Calculated properties

When the reaction Ti(N(CH3)2)3(Cp)* → Ti(N(CH3)2)3* + (Cp)* on Si-terminated C54-TiSi2(111) precovered with 4.4 I per nm² (slab area 1.82 × 10⁻¹⁴ cm² per cell) is calculated with RPBE//rev-vdW-DF2 (remark: the layer rearranges into a higher form than its reference, and a lower one may exist; only an estimate, as no saddle converged), the energy of the transition state relative to the gas-phase reactant is 3.54 eV.
We ran r2SCAN with HSE06 band edges on the P interstitial (Pᵢ) in orthorhombic PbZrO₃ (remark: a lower state may be missing; an unsure finite-size correction; the host's gap is unsure) and found that its transition level above valence band (+5/+3) is 2.00 eV and its transition level below conduction band (+5/+3) is 1.85 eV.
When polar orthorhombic (Pca21) HfO₂ with Be on 3.12% of the cation sites and compensating vacancies on 1.56% of the O sites ((111) film, +2% biaxial strain, Hf₃₁BeO₆₃ SQS cell, homogeneous polarization switching via Pbcm with O crossing the cation planes) is calculated with r2SCAN+rVV10 (remark: not checked against measurements), the switching barrier is 198.4 meV per formula unit, the energy of the reversed state relative to the start, with the dopants left in place is 20.9 meV per formula unit, the spontaneous polarization (half the charge switched along c) is 75.7 μC/cm² and the spontaneous polarization (normal to the film) is 43.3 μC/cm².
We ran rev-vdW-DF2 on H* on Sc-precovered, Al/Sc-terminated Al₃Sc(111) (10.3 Sc*/nm²) (slab area 1.16 × 10⁻¹⁴ cm² per cell) (remark: this method missed its lab check on clean surfaces; the program warned about an electronic state) and found that its formation energy (against H2(g)) is -1.05 eV and its change in adsorption energy from the clean surface (positive if weaker) is -0.62 eV.
When sphalerite-structure Al₀.₇₅Sc₀.₂₅N:(Zn,Hf) with 8.33 at.% Zn and 8.33 at.% Hf relative to all cations (relaxed lattice parameters and positions (zero stress), one Al₂₈Sc₁₂Hf₄Zn₄N₄₈ SQS, no configurational averaging) is calculated with r2SCAN+rVV10, the effective coordination number of Hf is 3.9, the mean bond length of Hf is 2.039 Å, the effective coordination number of N is 3.8 and the mean bond length of N is 1.958 Å.
We ran DFT-PBEsol on randomly placed interstitial C atoms in CoAl (Pm-3m) (2.8 per 100 lattice sites, begun with parallel moments) and found that its density of states at the Fermi level is 0.49 states/(eV atom).
We ran r2SCAN+rVV10 + SOC on S on Sb's site in free-standing monolayer antimonene (buckled honeycomb) (remark: such values missed their lab check) and found that its transition level above valence band (+1/0) is 0.11 eV, its transition level below conduction band (+1/0) is 1.12 eV, its transition level relative to the vacuum level (+1/0) is -4.69 eV, its transition level above valence band (0/-1) is 1.04 eV, its transition level below conduction band (0/-1) is 0.20 eV and its transition level relative to the vacuum level (0/-1) is -3.77 eV.
We ran DD-PBE0 on HSE06 geometries on a vacancy–S defect pair (V_C–S_C) in 4H-SiC (4H polytype, charge +1, spin 1/2, on the hexagonal site of C and the quasi-cubic site of C, about Cs symmetry, nucleus: C with 4 Si at 1.85 to 1.89 Å, 1.89 Å from the atom with the most spin, mean of 2 alike) and found that its isotropic ¹³C hyperfine coupling a is 6.02 MHz, its axial ¹³C hyperfine coupling b (A∥ = a + 2b) is 1.98 MHz and its net spin on the atom (in its Voronoi cell) is 0.018 electrons.